Calculated properties

Task: estimate the r²SCAN result for CaMgSi (Pnma).
Answer: reaction energy for release of solid Mg 0.29 eV per Mg atom and relative mass loss Δm/m0 for the first Mg removal step 26.3 %

Q: What does r²SCAN give for Mg5Rh6Sb (Immm, no. 71)?
A: The reaction energy for release of solid Mg is 0.98 eV per Mg atom and the relative mass loss Δm/m0 for the first Mg removal step is 4.8 %.

Task: estimate the r²SCAN result for Mg4Rh3Au (I4/mmm, no. 139).
Answer: reaction energy for release of solid Mg 0.85 eV per Mg atom and relative mass loss Δm/m0 for the first Mg removal step 2.7 %

Task: estimate the r²SCAN result for MgRh2Si (Fm-3m).
Answer: reaction energy for release of solid Mg 0.62 eV per Mg atom and relative mass loss Δm/m0 for the first Mg removal step 4.7 %